DFT results

Calculations on KLa12Ag3Ge4S28(0001) (#143) with DFT-r2SCAN (remark: perhaps lowered by a distortion) yield a surface formation energy of 0.69 J/m^2.

With r²SCAN+rVV10, we obtain for Ta4Ga2N(120) (#55) a surface formation energy of 2.75 J/m^2.

Calculations on Ti6GaC(3-2-12) (#148) with DFT-r2SCAN yield a surface formation energy of 1.88 J/m^2.

With r²SCAN+rVV10, we obtain for Cs2Th3Te6(001) (#12) a surface formation energy of 0.28 J/m^2.

With r²SCAN+rVV10, we obtain for Hf4N3(0001) (#160) a surface formation energy of 2.53 J/m^2.

Calculations on Cu3SbS3(021) (#19) with DFT-r2SCAN yield a surface formation energy of 0.29 J/m^2.

Calculations on the (021) surface of Ta2Be3 (Cmcm) with DFT-r2SCAN yield a surface formation energy of 3.00 J/m^2.

With r²SCAN+rVV10, we obtain for Ta8Ru(3-1-21) (#148) a surface formation energy of 3.23 J/m^2.

Calculations on RuBe2(10-10) (#194) with DFT-r2SCAN yield a surface formation energy of 2.70 J/m^2.

Calculations on Hg2GeSiP4(101) (#82) with DFT-r2SCAN (remark: may be polar) yield a surface formation energy of 0.71 J/m^2.

Calculations on HgHfS2(0001) (#10) with r²SCAN+rVV10 yield a surface formation energy of 0.20 J/m^2.

With DFT-r2SCAN, we obtain for the (201) surface of Nb6IrGa (Pm-3) a surface formation energy of 2.57 J/m^2.

Calculations on BaPbCl2F2(001) (#99) with DFT-r2SCAN yield a surface formation energy of 0.21 J/m^2.

With DFT-r2SCAN, we obtain for strontium gallate(10-1) (#14) a surface formation energy of 1.19 J/m^2.

With DFT-r2SCAN, we obtain for B2 nickel monoaluminide(221) (no spin) a surface formation energy of 2.11 J/m^2.

Calculations on the (01-12) surface of Cr5Si (P-3m1) (no spin) with DFT-PBEsol yield a surface formation energy of 3.14 J/m^2.

With DFT-r2SCAN, we obtain for Ca8Zn7BeO16(10-1) (#8) a surface formation energy of 0.99 J/m^2.

Calculations on tantalum triselenide(10-2) (#11) with rev-vdW-DF2 yield a surface formation energy of 0.27 J/m^2.

Calculations on the (331) surface of MnCo3 (Fm-3m) with DFT-r2SCAN yield a surface formation energy of 2.44 J/m^2.

With r²SCAN+rVV10, we obtain for HfSe(10-11) (#187) a surface formation energy of 1.71 J/m^2.

With DFT-r2SCAN, we obtain for cubic perovskite potassium tantalate(100) (remark: may be polar) a surface formation energy of 1.56 J/m^2.

Calculations on the (001) surface of Ti2Te (Pnma) with DFT-PBEsol yield a surface formation energy of 1.32 J/m^2.

With DFT-r2SCAN, we obtain for rhombohedral perovskite BiAlO3(10-14) a surface formation energy of 1.20 J/m^2.

Calculations on Rb2HgSe2(031) (#72) with r²SCAN+rVV10 yield a surface formation energy of 0.29 J/m^2.

Calculations on CdInAlO4(110) (#63) with DFT-r2SCAN yield a surface formation energy of 1.15 J/m^2.

With DFT-r2SCAN, we obtain for Ni15Zn4Ge(102) (#123) a surface formation energy of 2.33 J/m^2.

With DFT-r2SCAN, we obtain for PbPt7(SO4)8(100) (#2) (remark: perhaps lowered by a distortion) a surface formation energy of 0.48 J/m^2.

Calculations on Mg3InN(111) (#221) with DFT-r2SCAN yield a surface formation energy of 1.03 J/m^2.

With DFT-r2SCAN, we obtain for Pd6Ag2S(311) (#225) a surface formation energy of 1.32 J/m^2.

With r²SCAN+rVV10, we obtain for alpha-germanium telluride(01-12) a surface formation energy of 0.37 J/m^2.

With r²SCAN+rVV10, we obtain for Sr4GeAs4(210) (#218) (remark: may be polar) a surface formation energy of 0.84 J/m^2.

Calculations on the (10-10) surface of Zr5CuSb3 (P63/mcm) with r²SCAN+rVV10 yield a surface formation energy of 1.47 J/m^2.